First-principles data

α-cristobalite SiO2(101) surface with 4.9 single silanol groups per nm², band of the O-H stretch of OH bonded to Zr (the 3rd highest in wavenumber of 3 such; one mode per cell) at the reacting site before the step Zr-O-H* + Hf(NMe2)4 → Zr-O-Hf(NMe2)3* + HNMe2 (earlier: ZrCl4 binds at O-H and loses Cl as HCl, then H2O replaces the grafted group's Cl with OH, releasing HCl (three times)), cell covering 1.6 square nanometres | PBEsol (remark: not checked against measurements) | infrared intensity (per cell, field normal to the surface) 20 km/mol